First-principles data

MS-B86bl run on LaRu2SiAs (I4mm) finished: formation energy = -0.87 eV/atom
LAK run on Fe3MoAl2 (P3m1) (remark: doubtful: it includes the strain energy of another functional's geometry) finished: formation energy = -0.02 eV/atom